First-principles data

compound  symmetry  system  method  remark  result
MgCdSTe  I212121  P-on-S substitution (P_S), 1 out of 8  mBEEF  -  computed largest energy gap near the Fermi level 1.859 eV; computed energy of the lowest unoccupied state relative to the highest occupied state 0.000 eV
Ta3Nb2Mo2P7  P3m1  Hf-on-Nb substitution (Hf_Nb) (site 2 of 2), 1 out of 6  r²SCAN+SOC  doubtful: it includes the strain energy of another functional's geometry  energy of substitution -0.21 eV
RhMnNi2Se8  C2/m  -  r²SCAN+rVV10  not the ground state  average DOS within approximately ±0.4 eV of the Fermi level 0.358 states/eV per atom; spin polarization around the Fermi energy 7.93 %; arithmetic mean of the Voigt and Reuss shear moduli 23.96 GPa; Hill-averaged Young's modulus 62.64 GPa; maximum local spin moment 3.318 Bohr magnetons; ΔH_mix relative to RhNi3Se8 (P-3m1) and RhMn3Se8 (P-3m1) 15.69 meV atom⁻¹
AuCu5Sn4  P1  neutral Cu monovacancy (V_Cu) (next to 2 Au, 3 Cu and 5 Sn), relative to the pure elements, supercell of 30 atoms  r²SCAN  -  formation enthalpy -0.46 eV
Ti2VMoC4  R3m  W-on-vanadium substitution (W_V), 1 out of 4  r²SCAN  -  unit-cell parameter a 3.037 Å; lattice parameter c 29.94 Å; avg. dopant–NN distance (6 neighbors) 2.139 Å; change in average atomic volume 1.113 %
ScPt2Zn  P4/mmm  neutral Sc monovacancy (V_Sc), relative to the pure elements, supercell of 32 atoms  MACE-MPA-0 (machine-learned potential)  -  formation enthalpy 3.77 eV
InAl3PAs3  Pmm2  Mg-on-In substitution (Mg_In), 1 out of 4  r²SCAN  -  unit-cell parameter a 4.007 Å; lattice constant b 4.018 Å; lattice parameter c 11.64 Å; avg. dopant–NN distance (4 neighbors) 2.570 Å; change in average atomic volume -0.436 %
Sn3Ge13  Cm  neutral Sn monovacancy (V_Sn) (site 2 of 3), 32 atoms/cell  HSE  -  computed energy of the lowest unoccupied state relative to the highest occupied state 0.000 eV
GeSb4S7  P21/m  P substituting for S (site 6 of 7), 1 in 28  r²SCAN  doubtful: it includes the strain energy of another functional's geometry  energy of substitution 1.70 eV
Au5Ag3In6Sn2  Pmm2  neutral Sn antisite on the In site (Sn_In) (site 1 of 4), 32 atoms/cell  r²SCAN  -  average nearest-neighbor outward relaxation at the defect site 0.067 Å; largest atomic shift in the host crystal 0.311 Å
Mg3Au2Zn  P4/mmm  Hg substituting for Au, 1 in 16  PET-OMAD-S (machine-learned potential)  -  energy of substitution 0.66 eV
K2NaBi  P63/mmc  -  r²SCAN  -  unit-cell parameter a 5.718 Å; lattice parameter c 11.18 Å
WCr3Al2C2 (11-20)  P3m1  7.2-Å-thick slab  GGA-PBEsol  doubtful  nearest-neighbor distance averaged over all atoms 2.094 Å; slab thickness between the outermost nuclei 5.999 Å; minimum nearest-neighbour distance 1.885 Å
Zr3Ta5C8  C2/m  neutral Ta vacancy (site 1 of 3), 48-atom cell  r²SCAN+SOC  -  average DOS within approximately ±0.4 eV of the Fermi level 0.247 states/eV per atom
Ti6CSb2  Fm-3m  (111) surface, 14.3 Å film  LDA  -  average DOS within approximately ±0.2 eV of the Fermi level 1.119 states/eV per atom
Ba3Hf3As2P4  P-1  -  GGA-PBEsol  -  mean atomic volume 24.2 Å³/atom